Simulation summary

PET-OMAD-S (machine-learned potential) predicts that Sr2MgSe3 [P-3m1] (on the lattice of Sr2MgS3) has a shear modulus (Hill average) of 36.22 GPa, a Young's modulus (Hill average) of 94.83 GPa, an elastic constant C11 of 123.0 GPa, an elastic constant C12 of 51.96 GPa, an elastic constant C13 of 69.35 GPa and an elastic constant C33 of 119.2 GPa.
PET-OMat-S (machine-learned potential) predicts that Sc3Ag2In [#123] has a shear modulus (Hill average) of 30.12 GPa, a Young's modulus (Hill average) of 79.49 GPa, an elastic constant C11 of 94.24 GPa, an elastic constant C12 of 61.15 GPa, an elastic constant C13 of 64.72 GPa and an elastic constant C33 of 92.02 GPa.
MACE-MPA-0 (machine-learned potential) gives IrPTe [#31] a shear modulus (Hill average) of 69.62 GPa, a Young's modulus (Hill average) of 179.4 GPa, a Poisson's ratio (Hill average) of 0.289, a longitudinal speed of sound in a polycrystal of 4.876 km/s, a transverse speed of sound in a polycrystal of 2.657 km/s and an elastic Debye temperature of 326.8 K.
MACE-MPA-0 (machine-learned potential) predicts that Pd8Li [#139] (in the unit cell of Pd8Cu) has a shear modulus (Hill average) of 44.04 GPa, a Young's modulus (Hill average) of 118.3 GPa, an elastic constant C11 of 204.5 GPa, an elastic constant C12 of 64.18 GPa, an elastic constant C13 of 109.8 GPa and an elastic constant C33 of 151.3 GPa.
N12 predicts that Ba6SnO8 [#225] has a shear modulus (Hill average) of 37.45 GPa, a Young's modulus (Hill average) of 96.79 GPa, an elastic constant C11 of 130.2 GPa, an elastic constant C12 of 51.24 GPa and an elastic constant C44 of 36.16 GPa.
PET-OMat-S (machine-learned potential) predicts that MnFe3N4 [P-43m] has a shear modulus (Hill average) of 50.40 GPa, a Young's modulus (Hill average) of 141.7 GPa, an elastic constant C11 of 290.0 GPa, an elastic constant C12 of 229.0 GPa, an elastic constant C44 of 70.53 GPa and a Poisson's ratio (Hill average) of 0.405.
optB88-vdW predicts that As2SeTe2 [#166] has a shear modulus (Hill average) of 21.54 GPa, a Young's modulus (Hill average) of 53.62 GPa, an elastic constant C11 of 94.73 GPa, an elastic constant C12 of 21.06 GPa and an elastic constant C13 of 20.47 GPa.
PET-OMat-S (machine-learned potential) gives Pd2CuPb [#59] a shear modulus (Hill average) of 18.39 GPa, a Young's modulus (Hill average) of 52.21 GPa, a highest zone-centre vibration of the computed cell of 164.9 cm⁻¹, a Poisson's ratio (Hill average) of 0.420, a longitudinal speed of sound in a polycrystal of 3.332 km/s and a transverse speed of sound in a polycrystal of 1.239 km/s.
PET-OMat-S (machine-learned potential) predicts that Co3PdTe8 [#12] has a shear modulus (Hill average) of 16.04 GPa, a Young's modulus (Hill average) of 42.69 GPa, a Poisson's ratio (Hill average) of 0.331, a longitudinal speed of sound in a polycrystal of 2.893 km/s, a transverse speed of sound in a polycrystal of 1.454 km/s and an elastic Debye temperature of 168.8 K.
DFT-LDA predicts that InSbSe2 [R-3m] has a shear modulus (Hill average) of 23.88 GPa, a Young's modulus (Hill average) of 61.30 GPa, an elastic constant C11 of 85.46 GPa, an elastic constant C12 of 28.16 GPa, an elastic constant C13 of 38.16 GPa and an elastic constant C33 of 52.72 GPa.
DFT-LDA predicts that Ba2BiAsO6 [#225] has a shear modulus (Hill average) of 72.49 GPa, a Young's modulus (Hill average) of 186.4 GPa, a Poisson's ratio (Hill average) of 0.286, a longitudinal speed of sound in a polycrystal of 5.623 km/s and a transverse speed of sound in a polycrystal of 3.080 km/s.
PET-MAD-S 1.6 (machine-learned potential) predicts that BeZn3Se4 [#121] has a shear modulus (Hill average) of 34.95 GPa, a Young's modulus (Hill average) of 88.67 GPa, an elastic constant C11 of 94.40 GPa, an elastic constant C12 of 48.12 GPa, an elastic constant C13 of 48.77 GPa and an elastic constant C33 of 93.97 GPa.